First-principles data

CsLiO [P4/nmm] | TPSS (remark: doubtful: it relaxed to a cell whose proportions differ from the given one's by over 8%) | E_f: -1.41 eV per atom
Ag₄InY [F-43m] | PBEsol | E_f: -0.27 eV per atom
Au₂Bi₃Ca₆Cu [Immm] | PET-OMat-S (machine-learned potential) | E_f: -0.70 eV per atom
Hf₂S₄Se₂Zr [P3m1] | HSE06+D3(BJ) | E_f: -1.75 eV per atom
Ga2SeS [R3m] | r2SCAN+rVV10 (remark: doubtful: it includes the strain energy of another functional's geometry) | E_f: -0.41 eV per atom
CaGa₄Zn₂ [I4/mmm] | r2SCAN | E_f: -0.20 eV per atom
Sc2HfSe4 [Cmmm] | PBEsol | E_f: -1.60 eV per atom
PS₂ScSe₂ [C2] | r2SCAN+D3(BJ) | E_f: -0.94 eV per atom
Ru₃TaTi [Cmcm] | r2SCAN+SOC (remark: doubtful: it includes the strain energy of another functional's geometry) | E_f: -0.44 eV per atom
AgAlO₄Zn₂ [I-42m] | rVV10 (remark: doubtful: it includes the strain energy of another functional's geometry) | E_f: -1.78 eV per atom
Hf₂S₂Se₂Te₂Zr [C2/m] | rev-vdW-DF2 | E_f: -1.32 eV per atom
AgMgY₂ [Fm-3m] | PBEsol | E_f: -0.17 eV per atom
BaGaPd₂ [R-3m] | SevenNet-l3i5 (machine-learned potential) | E_f: -0.66 eV per atom
Ca₂O₆RuSc [Fm-3m] | mBEEF (remark: not the ground state) | E_f: -2.66 eV per atom
BiGeSe₃ [R-3] | optPBE-vdW | E_f: -0.34 eV per atom
fluorite-type Al₂Cu [Fm-3m] | LDA | E_f: -0.22 eV per atom; vs experiment: Al2Cu (I4/mcm): formation enthalpy -9.75 kcal/mol (298 K)